Calculated properties

Formula; Space group; System; Functional; Remark; Result
AuPt2Hf; P4/mmm, tetragonal; -; GGA-PBEsol; -; "bulk resistivity × MFP, basal plane 18.13 10⁻¹⁶ Ω m²; ρ × λ parallel to the c axis 8.077 10⁻¹⁶ Ω m²"
Pb2O3 (lead sesquioxide); P21/c, monoclinic; uniaxial [100] strain of +3%; GGA-PBEsol; doubtful; "direction-averaged optical dielectric constant 7.583; static refractive index n(0) averaged over directions 2.754"
Ba3Sc4O9; R3; on the lattice of Ba3Lu4O9; r²SCAN0; -; calculated band gap 5.76 eV
LaAcK2Se4; P2/m, monoclinic; -; SOGGA; -; cell volume per atom 32.2 Å3/atom
cubic titanium carbide; -; under uniaxial strain of +2% in the [111] direction, other dimensions fixed; TM; -; "DOS within ~0.2 eV of E_F 0.148 states/eV per atom; strain energy per atom 5.523 meV per atom; uniaxial normal stress (compression negative) 9.618 GPa"
Si5C3; I-42m, tetragonal; uniaxial [001] strain of +1.5%; r²SCAN; -; "strain energy per atom 2.171 meV per atom; uniaxial normal stress (compression negative) 3.801 GPa"
Ni2PtPdGeSi; P4mm, tetragonal; -; SG4; without LO-TO splitting; highest Γ-point phonon frequency 420 cm⁻¹
Al6RhTi; P4/mmm, tetragonal; -; LDA; doubtful: it includes the strain energy of another functional's geometry; formation energy from the elements -0.43 eV/atom